First-principles data

* SrTaF6 [#166]: r2SCAN EFG V_zz (Sr) 1.07 ×10²¹ V/m², η_Q(Sr) 0.00, abs(C_Q) for Sr 7.85 MHz, maximum strontium nuclear quadrupole resonance (NQR) frequency 1.31 MHz, EFG V_zz (Ta) -13.3 ×10²¹ V/m², η_Q(Ta) 0.00
* C14H14ClN [P-1]: r²SCAN+rVV10 EFG V_zz (N) -9.30 ×10²¹ V/m², η_Q(N) 0.22, abs(C_Q) for N 4.59 MHz, maximum nitrogen nuclear quadrupole resonance (NQR) frequency 3.70 MHz, EFG V_zz (Cl) 34.5 ×10²¹ V/m², η_Q(Cl) 0.17